r²SCAN run on CaLaC4 (C2/m) finished: reflectivity for light of wavelength 450 nm = 8 %, reflectivity for light of wavelength 550 nm = 5 %, reflectivity for light of wavelength 633 nm = 43 %, reflectivity for light of wavelength 650 nm = 53 %